Relaxed structures from a DFT study of these cases:
- the reaction Co* + NH3(g) → Co(NH3)* at the added Co atom (originally bonded to 4 Cl) on CoCl2(10-14) with one added CoCl2 unit
- the reaction Co(NH3)* + 2 Cl* → CoCl2(NH3)(g) at the added Co atom (originally bonded to 4 Cl) on CoCl2(10-14) with one added CoCl2 unit
- the reaction Co* + 2 Cl* → CoCl2(g) at the added Co atom (originally bonded to 4 Cl) on CoCl2(10-14) with one added CoCl2 unit
- the reaction Co* + 2 Cl* + NH3(g) → CoCl2(NH3)(g) at the added Co atom (originally bonded to 4 Cl) on CoCl2(10-14) with one added CoCl2 unit
- the etch reaction CoCl2(s) + NH3(g) → CoCl2(NH3)(g) of bulk CoCl2 (R-3m)
- the added Co atom (originally bonded to 4 Cl) carrying 1 NH3 on CoCl2(10-14) with one added CoCl2 unit

They can include metastable forms and reference structures, such as a clean host or a free molecule. Learned potentials proposed many of the starting structures, and made any amorphous part.

A slab (Cl50Co25H3N, net moment 75 μB), relaxed in r2SCAN+rVV10 with the first 18 atoms held:
79
Lattice="12.6963 0 0 4.9352 11.6979 0 0 0 30" pbc="T T F"
Cl 12.586 0.162 6.004
Cl 2.826 2.115 6
Cl 5.766 4.064 6.002
Cl 8.706 6.013 6.003
Cl 11.646 7.96 6.004
Cl 14.584 9.909 6.005
Cl 7.898 0.851 6.411
Cl 10.836 2.801 6.411
Cl 13.774 4.753 6.413
Cl 4.016 6.702 6.414
Cl 6.955 8.65 6.414
Cl 9.894 10.598 6.411
Co 10.335 0.365 6.519
Co 13.272 2.317 6.518
Co 3.514 4.268 6.518
Co 6.454 6.216 6.52
Co 9.395 8.165 6.52
Co 12.332 10.114 6.519
Co 7.797 1 8.814
Co 10.731 2.965 8.819
Co 13.664 4.926 8.839
Co 3.899 6.871 8.84
Co 6.845 8.811 8.821
Co 9.796 10.75 8.814
Cl 10.198 0.574 8.855
Cl 5.413 1.406 8.855
Cl 13.134 2.539 8.854
Cl 8.346 3.352 8.86
Cl 3.367 4.49 8.858
Cl 11.289 5.32 8.888
Cl 6.304 6.431 8.856
Cl 14.217 7.275 8.922
Cl 9.255 8.372 8.856
Cl 4.46 9.213 8.891
Cl 12.199 10.314 8.858
Cl 7.417 11.159 8.862
Cl 0.058 0.01 11.25
Cl 7.721 1.098 11.254
Co 5.349 1.503 11.293
Cl 2.967 1.956 11.285
Cl 10.658 3.047 11.259
Co 8.273 3.435 11.305
Cl 5.858 3.875 11.284
Cl 13.596 5.006 11.298
Co 11.202 5.396 11.34
Cl 8.782 5.798 11.25
Cl 3.852 6.965 11.3
Cl 6.798 8.91 11.262
Co 4.422 9.321 11.343
Cl 9.736 10.858 11.255
Co 7.369 11.258 11.306
Co 14.15 7.376 11.38
Cl 11.745 7.744 11.425
Cl 14.744 9.735 11.425
Co 12.55 0.255 13.565
Co 2.784 2.159 13.612
Co 5.739 4.12 13.612
Co 8.633 6.075 13.566
Cl 8.127 3.599 13.729
Cl 7.275 11.456 13.729
Cl 5.257 1.644 13.751
Cl 11.001 5.473 13.773
Cl 14.053 7.522 13.792
Cl 4.425 9.54 13.778
Cl 12.228 10.263 13.792
Cl 10.299 0.527 13.866
Co 11.596 7.834 13.875
Cl 9.262 8.254 13.874
Co 14.712 9.913 13.875
Cl 13.248 2.382 14.148
Cl 6.401 6.264 14.146
Cl 3.504 4.28 14.188
H 6.152 0.381 15.975
Co 12.441 9.924 16.048
Cl 11.586 7.893 16.303
Cl 14.644 9.963 16.304
N 11.319 11.471 16.762
H 10.438 11.162 17.162
H 6.85 0.346 17.458

A slab (Cl50Co25H3N, net moment 75 μB), relaxed in r2SCAN+rVV10 with the first 18 atoms held:
79
Lattice="12.6963 0 0 4.9352 11.6979 0 0 0 30" pbc="T T F"
Cl 12.586 0.162 6.004
Cl 2.826 2.115 6
Cl 5.766 4.064 6.002
Cl 8.706 6.013 6.003
Cl 11.646 7.96 6.004
Cl 14.584 9.909 6.005
Cl 7.898 0.851 6.411
Cl 10.836 2.801 6.411
Cl 13.774 4.753 6.413
Cl 4.016 6.702 6.414
Cl 6.955 8.65 6.414
Cl 9.894 10.598 6.411
Co 10.335 0.365 6.519
Co 13.272 2.317 6.518
Co 3.514 4.268 6.518
Co 6.454 6.216 6.52
Co 9.395 8.165 6.52
Co 12.332 10.114 6.519
Co 7.797 1.001 8.814
Co 10.731 2.965 8.821
Co 13.662 4.926 8.839
Co 3.899 6.868 8.84
Co 6.847 8.811 8.819
Co 9.797 10.751 8.814
Cl 10.199 0.575 8.856
Cl 5.414 1.407 8.854
Cl 13.133 2.54 8.854
Cl 8.347 3.352 8.863
Cl 3.366 4.489 8.857
Cl 11.287 5.319 8.892
Cl 6.305 6.43 8.855
Cl 14.215 7.274 8.922
Cl 9.257 8.372 8.855
Cl 4.46 9.211 8.886
Cl 12.2 10.314 8.858
Cl 7.416 11.16 8.858
Cl 0.055 0.01 11.25
Cl 7.721 1.097 11.254
Co 5.348 1.505 11.293
Cl 2.965 1.957 11.28
Cl 10.659 3.05 11.265
Co 8.274 3.432 11.309
Cl 5.86 3.876 11.284
Cl 13.593 5.005 11.3
Co 11.201 5.399 11.346
Cl 8.78 5.796 11.254
Cl 3.851 6.962 11.297
Cl 6.8 8.911 11.256
Co 4.424 9.32 11.335
Cl 9.735 10.86 11.253
Co 7.367 11.261 11.302
Co 14.147 7.374 11.379
Cl 11.743 7.745 11.426
Cl 14.746 9.731 11.425
Co 12.568 0.254 13.569
Co 2.79 2.167 13.608
Co 5.744 4.123 13.611
Co 8.64 6.094 13.566
Cl 5.252 1.646 13.747
Cl 8.128 3.593 13.732
Cl 7.274 11.459 13.726
Cl 10.995 5.49 13.789
Cl 14.05 7.514 13.791
Cl 4.442 9.529 13.764
Cl 12.25 10.271 13.789
Cl 10.314 0.512 13.891
Co 11.592 7.858 13.88
Cl 9.259 8.274 13.86
Co 14.735 9.891 13.874
Cl 13.252 2.39 14.14
Cl 3.51 4.289 14.183
Cl 6.411 6.265 14.153
Co 12.512 9.971 16.049
H 5.946 0.243 16.13
Cl 11.56 7.986 16.308
Cl 14.716 9.89 16.3
H 7.44 0.771 16.486
N 6.772 0.029 16.685
H 6.518 0.107 17.664

A slab (Cl50Co25H3N, net moment 75 μB), relaxed in r2SCAN+rVV10 with the first 18 atoms held:
79
Lattice="12.6963 0 0 4.9352 11.6979 0 0 0 30" pbc="T T F"
Cl 12.586 0.162 6.004
Cl 2.826 2.115 6
Cl 5.766 4.064 6.002
Cl 8.706 6.013 6.003
Cl 11.646 7.96 6.004
Cl 14.584 9.909 6.005
Cl 7.898 0.851 6.411
Cl 10.836 2.801 6.411
Cl 13.774 4.753 6.413
Cl 4.016 6.702 6.414
Cl 6.955 8.65 6.414
Cl 9.894 10.598 6.411
Co 10.335 0.365 6.519
Co 13.272 2.317 6.518
Co 3.514 4.268 6.518
Co 6.454 6.216 6.52
Co 9.395 8.165 6.52
Co 12.332 10.114 6.519
Co 7.792 1.011 8.821
Co 10.73 2.954 8.82
Co 13.671 4.919 8.824
Co 3.913 6.862 8.843
Co 6.844 8.809 8.829
Co 9.788 10.759 8.816
Cl 10.195 0.571 8.856
Cl 5.408 1.414 8.867
Cl 13.135 2.532 8.852
Cl 8.348 3.363 8.879
Cl 3.376 4.484 8.857
Cl 11.285 5.309 8.868
Cl 6.313 6.426 8.859
Cl 14.232 7.275 8.899
Cl 9.25 8.373 8.853
Cl 4.462 9.205 8.913
Cl 12.195 10.324 8.856
Cl 7.406 11.155 8.869
Cl 7.725 1.104 11.258
Co 5.344 1.514 11.309
Cl 2.947 1.945 11.286
Cl 10.668 3.043 11.26
Co 8.286 3.444 11.328
Cl 5.891 3.894 11.323
Cl 13.607 5.007 11.267
Co 11.222 5.383 11.304
Cl 8.818 5.833 11.324
Cl 3.846 6.949 11.307
Co 14.158 7.369 11.343
Cl 11.732 7.769 11.272
Cl 6.801 8.896 11.28
Cl 9.727 10.852 11.254
Co 7.354 11.254 11.316
Cl 4.969 11.685 11.285
Co 4.417 9.304 11.377
Cl 14.73 9.716 11.457
Co 12.547 0.211 13.611
Co 2.812 2.14 13.627
Co 11.611 7.948 13.591
Cl 5.246 1.639 13.716
Cl 8.197 3.559 13.749
Co 5.762 4.046 13.675
Cl 11.116 5.51 13.718
Co 8.683 5.955 13.67
Cl 7.273 11.415 13.73
Cl 13.961 7.476 13.768
Cl 4.396 9.488 13.806
Cl 12.158 10.244 13.84
Co 14.665 9.871 13.929
Cl 10.296 0.465 13.964
Cl 13.266 2.343 14.161
Cl 3.511 4.282 14.173
Cl 6.457 6.205 14.204
Cl 9.406 8.129 14.274
Co 12.414 10.757 16.112
Cl 14.425 9.75 16.296
H 10.251 9.275 16.422
Cl 7.192 1.098 16.76
N 10.898 9.739 17.057
H 10.372 10.443 17.568
H 11.209 9.046 17.731
